amorphous InGaZnO₄, O atom (bonded to 1 Ga and 3 Zn; 3.66 Å from the defect) at interstitial H (charge -1; as a hydroxyl; nearest metals Zn at 2.6 Å, Zn at 2.7 Å, In at 2.7 Å, In at 2.9 Å and Zn at 3.4 Å) | HSE06 on r2SCAN geometries (remark: such values missed their lab check; a learned potential made the glass; it may ionize in a larger cell; metals trap two of the electrons, and in HSE06 such forms are almost never as stable as charge +1) | NQCC C_Q for ¹⁷O: 2.00 MHz